DFT (PBEsol) gives TiHfSi (space group P63/mmc) (-1.2% biaxial strain in the (0001) plane) a volume per atom of 16.0 Å3/atom.
DFT (PBEsol) gives Sn2HfTiO6 (space group Fm-3m) a cell parameter a of 7.990 angstrom, a ρ of 7.290 g/cm^3 and a mean nearest-neighbor separation of 2.132 angstrom.
PBE+D3(BJ) predicts that CsTlCl3 (space group Pm-3m) has an electronic density of states near the Fermi level (within about 0.2 eV) of 0.207 states/eV per atom.
DFT (PBEsol) gives orthorhombic ordered Ga0.125In0.875N (space group Pmm2) a calculated band gap of 0.00 eV.
DFT-LDA predicts that monoclinic ordered In0.6Ga0.4As (space group Cm) (biaxial ε∥ = -3%, (100) plane) has a volume per atom of 24.6 Å3/atom.
DFT-LDA predicts that monoclinic Sn2OF2 (space group C2/m) (biaxial ε∥ = -1%, (001) plane) (remark: doubtful: the k-points may have missed a band edge, or a crossing of bands) has a directional harmonic mean hole mass ⟨1/mh*⟩⁻¹ of 0.668 mₑ.
DFT (PBEsol) predicts that monoclinic ordered SrI0.25Br1.75 (space group Cm) has a conduction-band effective mass of 0.33 mₑ.
DFT-LDA predicts that orthorhombic AgCoRhNb (space group Pmmm) (biaxial ε∥ = +3%, (001) plane) has an electronic density of states near the Fermi level (within about 0.2 eV) of 0.294 states/eV per atom and a Fermi velocity averaged over the Fermi surface of 3.530 10⁵ m/s.
DFT (PBE) predicts that rhombohedral SnTi2MnO6 (space group R3) (+2% biaxial strain parallel to (0001), zero out-of-plane strain) has a net magnetization of 0.50 μ_B/atom.
DFT (PBE) predicts that tetragonal SnPb3Te4 (space group P4/mmm) (biaxial ε∥ = +1.2%, (001) plane) has a cell parameter a of 4.669 angstrom, a c-axis lattice parameter of 13.08 angstrom, a ρ of 7.283 g/cm^3, a mean nearest-neighbor separation of 3.255 angstrom, a minimum first-shell distance around Sn of 3.227 angstrom and a maximum first-shell Sn–neighbour separation r_max of 3.302 angstrom.
r2SCAN meta-GGA gives Heusler Ni2MnSi an electronic density of states near the Fermi level (within about 0.2 eV) of 0.518 states/eV per atom, a Fermi velocity averaged over the Fermi surface of 5.085 10⁵ m/s, a spin polarization near EF of -25.84 % and a largest local magnetic moment (spin contribution) of 3.529 μ_B.
PET-OMAD-S (machine-learned potential) predicts that tetragonal InAgNa2P2 (space group P-4m2) (remark: without LO-TO splitting) has a highest Γ-point phonon frequency of 284 cm⁻¹.